Computed values

GW (G₀W₀@r²SCAN) run on C2BiO3 in #12, -1.6% (100) biaxial strain finished: computed minimum vertical band gap = 4.385 eV
DSH run on strontium gallate in #4 finished: computed minimum vertical band gap = 6.704 eV